Simulation summary

Formula	Symmetry	System	Functional	C_Q(⁶⁹Ga) [MHz]	Site spin magnetisation (Voronoi-cell integration) [electrons]
IGZO	P2/m	gallium-site rhenium (Re_{Ga}), Ga and Zn ordered in rows, charge +1, spin 3/2, about C1 symmetry, nucleus: Ga with 4 O at 1.88 to 1.92 Å, 3.18 Å from the atom with the most spin	DD-PBE0 on HSE06 geometries	-11.9	0.012
monoclinic gallium(III) oxide	-	beryllium–tin complex (Be_{Ga}–Sn_{Ga}), charge +1, spin 1/2, on the Ga site with 4 O at a mean 1.84 Å and the Ga site with 6 O at a mean 2.00 Å, about Cs symmetry, nucleus: Ga with 4 O at 1.83 to 1.88 Å, 3.36 Å from the atom with the most spin, mean of 2 alike	r2SCAN on HSE06 geometries	20.6	0.000
wurtzite GaN	P63mc	Al on Ga's site next to Mn on Ga's site, charge +1, spin 3/2, about C1 symmetry, nucleus: Ga with 4 N at 1.93 to 2.00 Å, 3.21 Å from the atom with the most spin	r2SCAN on HSE06 geometries	15.7	0.011